Within LDA, the (10-11) facet of Ag2Pt in P-3m1 (9.2 Å film) (remark: doubtful: it includes the strain energy of another functional's geometry) is found to have a specific surface energy of 1.96 J/m2.

A substitutional Zr impurity in epsilon-iron (1 in 36) was studied in PBEsol (remark: doubtful), where its substitution energy E_sub equals 1.51 eV.

The (010) facet of ordered Mg0.2Cd0.6Hg0.2Te in Cm (9.2 Å film) was studied in WC, where its calculated minimum direct band gap equals 1.413 eV.

The (111) facet of L12 titanium trialuminide (9.1 Å film) was studied in PET-OMat-S (machine-learned potential), where its specific surface energy equals 1.03 J/m2.

Fe-site Mo in L12 Pd3Fe in Pm-3m (1 in 8) was studied in PET-OMat-S (machine-learned potential), where its substitution energy E_sub equals 0.28 eV.

AlAgSe2O8 in C2/m was studied in r2SCAN, where its calculated largest gap near E_F equals 2.387 eV and its calculated energy gap between occupied and unoccupied states equals 2.387 eV.

Mg substituting for Cu (site 5 of 5) in Pt4NiCu11 in Fmmm (1 in 22) was studied in SCAN+rVV10 (remark: doubtful: it includes the strain energy of another functional's geometry), where its substitution energy E_sub equals -1.08 eV.

Within PET-MAD-S 1.6 (machine-learned potential), Ba-site K in PdBa2O2F2 in I4/mmm (1 in 10) is found to have a substitution energy E_sub of 3.81 eV.

Within LDA, the (001) surface of SrMgAu in Pnma (17.8 Å film) (remark: doubtful: it includes the strain energy of another functional's geometry) is found to have a specific surface energy of 1.02 J/m2.

Within optB86b-vdW, a neutral Mo interstitial in WTiMo2Se8 in Pmm2 (24-atom cell, from the pure elements) (remark: doubtful: it includes the strain energy of another functional's geometry) is found to have a defect formation enthalpy ΔH_f of 2.72 eV.

Ga2HgSe2Te2 in C2 was studied in PET-OMAD-S (machine-learned potential), where its average volume per atom equals 28.3 Å³ per atom.

Within WC, neutral Al on the Ga site (site 1 of 2) in ordered In0.125Ga0.25Al0.625P in Pm (32-atom cell, from the pure elements) (remark: doubtful: it includes the strain energy of another functional's geometry) is found to have a defect formation enthalpy ΔH_f of -0.43 eV.

Within r2SCAN+SOC, As-site Au in Cu3AsS4 in I-42m (1 in 4) is found to have a N(E) within ~0.4 eV of E_F of 0.374 states/eV per atom.

Within MACE-MPA-0 (machine-learned potential), the (100) facet of CuAuZr in I4mm (8.5 Å film) is found to have a specific surface energy of 1.61 J/m2.

Within HSE06, Sr substituting for Rb in RbNa2Au3Bi2 in R-3m (1 in 4) is found to have a calculated energy gap between occupied and unoccupied states of 0.000 eV.

The (010) surface of Y2Ni2Ga in Immm (10.6 Å film) was studied in HSE06, where its calculated band gap equals 0.00 eV.